DFT results

formula	space group	system	theory	remark	E_surf [J m⁻²]
LaPd4Ge2	P42/mnm	(001) surface, 3.9 Å film	r²SCAN	-	1.34
TiNbNi2Zn2 (10-10)	P-3m1	slab thickness = 14.7 Å	PET-OMat-S (machine-learned potential)	-	2.02
Ti6WIr5 (010)	Cmmm	slab thickness = 12.9 Å	GGA-PBEsol	-	2.19
WSi (100)	P4/nmm	slab thickness = 11.0 Å	DFT-LDA	doubtful: it includes the strain energy of another functional's geometry	3.42
BaCuSi (11-20)	P-6m2	slab thickness = 12.3 Å	AM05	doubtful: it includes the strain energy of another functional's geometry	0.91
Nb8Ir (001)	Fmmm	slab thickness = 13.7 Å	PET-OMAD-S (machine-learned potential)	-	2.40
Ca2MgIn6 (10-10)	P-3m1	slab thickness = 11.1 Å	rev-vdW-DF2	doubtful: it includes the strain energy of another functional's geometry	0.61
La2BiTe (11-20)	R-3m	slab thickness = 6.9 Å	optB88-vdW	doubtful: it includes the strain energy of another functional's geometry	0.93